- Ru (space group No. 194), exchange of a solute Mn atom with a neighboring Ru vacancy, jump distance 2.64 Å, fractional displacement (0.33, 0.67, 0.5): r²SCAN + a wind-force scattering model (remark: this method missed its lab check; its sign is often wrong in transition metals) electron-wind coefficient K, the wind's effective charge times the resistivity (negative if pushed along the electron flow) (current along the jump) 50 μΩ cm, electron-wind coefficient K, the wind's effective charge times the resistivity (negative if pushed along the electron flow) (current along c) 44 μΩ cm, electron-wind coefficient K, the wind's effective charge times the resistivity (negative if pushed along the electron flow) (current across c) 61 μΩ cm
- Ag (space group No. 225), exchange of a solute Sb atom with a neighboring Ag vacancy, jump distance 2.9 Å, fractional displacement (0, 0.5, 0.5): LAK + a wind-force scattering model (remark: the same calculation in r2SCAN missed its lab check) electron-wind coefficient K, the wind's effective charge times the resistivity (negative if pushed along the electron flow) (current along the jump) -659 μΩ cm
- Au (space group No. 225), exchange of a solute Mg atom with a neighboring Au vacancy, jump distance 2.92 Å, fractional displacement (0, 0.5, 0.5): r²SCAN + a wind-force scattering model (remark: this method missed its lab check; the calculated sign isn't robust) electron-wind coefficient K, the wind's effective charge times the resistivity (negative if pushed along the electron flow) (current along the jump) -5 μΩ cm
- Al₂Ti (space group No. 65), migration of a lattice Al atom into a neighboring V_Al site, 2b → 2d atomic hop of 2.8 Å on the aluminum sublattice, vector (0.5, 0, 0.5) in the a, b, c basis, axes chosen so that a < b: RPBE + a wind-force scattering model (remark: the same calculation in r2SCAN missed its lab check; the scattering model may not suit this case; its sign is often wrong in transition metals) electron-wind coefficient K, the wind's effective charge times the resistivity (negative if pushed along the electron flow) (current along the jump) -108 μΩ cm
- Rh (space group No. 225), exchange of a solute Zn atom with a neighboring Rh vacancy, jump distance 2.69 Å, fractional displacement (0, 0.5, 0.5): RPBE + a wind-force scattering model (remark: the same calculation in r2SCAN missed its lab check; its sign is often wrong in transition metals) electron-wind coefficient K, the wind's effective charge times the resistivity (negative if pushed along the electron flow) (current along the jump) 31 μΩ cm
- Al₃Zr (space group No. 221), migration of a lattice Al atom into a neighboring V_Al site, jump distance 2.89 Å, fractional displacement (0.5, 0.5, 0): r²SCAN + a wind-force scattering model (remark: this method missed its lab check; its sign is often wrong in transition metals) electron-wind coefficient K, the wind's effective charge times the resistivity (negative if pushed along the electron flow) (current along the jump) -42 μΩ cm
- NbSi₂ (space group No. 180), migration of a lattice Si atom into a neighboring V_Si site, jump distance 2.64 Å, fractional displacement (0.32, 0.63, 0): RPBE + a wind-force scattering model (remark: the same calculation in r2SCAN missed its lab check; the calculated sign isn't robust; its sign is often wrong in transition metals) electron-wind coefficient K, the wind's effective charge times the resistivity (negative if pushed along the electron flow) (current along the jump) 1 μΩ cm
- Ir (space group No. 225), exchange of a solute Pt atom with a neighboring Ir vacancy, jump distance 2.72 Å, fractional displacement (0, 0.5, 0.5): r²SCAN + a wind-force scattering model (remark: this method missed its lab check; the calculated sign isn't robust; its sign is often wrong in transition metals) electron-wind coefficient K, the wind's effective charge times the resistivity (negative if pushed along the electron flow) (current along the jump) -2 μΩ cm
- Al (space group No. 225), exchange of a solute Ni atom with a neighboring Al vacancy, jump distance 2.83 Å, fractional displacement (0, 0.5, 0.5): LAK + a wind-force scattering model (remark: the same calculation in r2SCAN missed its lab check) electron-wind coefficient K, the wind's effective charge times the resistivity (negative if pushed along the electron flow) (current along the jump) -269 μΩ cm
- AlPd (space group No. 198), migration of a lattice Pd atom into a neighboring V_Pd site, jump distance 3 Å, fractional displacement (0.2, -0.3, 0.5): r²SCAN + a wind-force scattering model (remark: this method missed its lab check; its sign is often wrong in transition metals) electron-wind coefficient K, the wind's effective charge times the resistivity (negative if pushed along the electron flow) (current along the jump) -261 μΩ cm
- Cu (space group No. 225), exchange of a solute Fe atom with a neighboring Cu vacancy, jump distance 2.53 Å, fractional displacement (0, 0.5, 0.5): r²SCAN + a wind-force scattering model (remark: this method missed its lab check; rough, as its electronic state may switch along the path; the functionals differ widely) electron-wind coefficient K, the wind's effective charge times the resistivity (negative if pushed along the electron flow) (current along the jump) -193 μΩ cm
- PtAl2 (space group Fm-3m), jump of one host Pt atom into a neighboring Pt vacancy, 4.18 Å jump with fractional vector 0, 0.5, 0.5: r²SCAN + a wind-force scattering model (remark: this method missed its lab check; its sign is often wrong in transition metals; the jump passes through an intermediate minimum) electron-wind coefficient K, the wind's effective charge times the resistivity (negative if pushed along the electron flow) (current along the jump) -338 μΩ cm
- Cu2Al3 (space group P-3m1), jump of one host Cu atom into a neighboring Cu vacancy, 2.85 Å jump with fractional vector 0.33, 0.67, 0.32: LAK + a wind-force scattering model (remark: the same calculation in r2SCAN missed its lab check; another atom leaves its site on the way; the jump passes through an intermediate minimum) electron-wind coefficient K, the wind's effective charge times the resistivity (negative if pushed along the electron flow) (current along the jump) -103 μΩ cm
- NiSi2 (space group Fm-3m), jump of one host Ni atom into a neighboring Ni vacancy, 3.81 Å jump with fractional vector 0, 0.5, 0.5: LAK + a wind-force scattering model (remark: the same calculation in r2SCAN missed its lab check; the real crystal may never be dilute in its defects; may depend on the cell's size; its sign is often wrong in transition metals; the jump passes through an intermediate minimum) electron-wind coefficient K, the wind's effective charge times the resistivity (negative if pushed along the electron flow) (current along the jump) -246 μΩ cm
- Ta (space group Im-3m), jump of one solute Mo atom into a neighboring Ta vacancy, 2.86 Å jump with fractional vector 0.5, 0.5, 0.5: r²SCAN + a wind-force scattering model (remark: this method missed its lab check; its sign is often wrong in transition metals) electron-wind coefficient K, the wind's effective charge times the resistivity (negative if pushed along the electron flow) (current along the jump) 128 μΩ cm
- Mo (space group Im-3m), jump of one solute In atom into a neighboring Mo vacancy, 2.73 Å jump with fractional vector 0.5, 0.5, 0.5: PBEsol + a wind-force scattering model (remark: the same calculation in r2SCAN missed its lab check; its sign is often wrong in transition metals) electron-wind coefficient K, the wind's effective charge times the resistivity (negative if pushed along the electron flow) (current along the jump) 32 μΩ cm